Simulation summary

## wurtzite GaN, -2.4% strain applied along the [1-100] axis
Stillinger-Weber (force field) results
lowest optical phonon at the zone centre (negative if imaginary): 170.7 cm⁻¹

## SrBiSi2 (space group P4/mmm, tetragonal), under 0.5 GPa
revPBE results
density of states within about 0.2 eV of the Fermi level: 0.607 states/eV per atom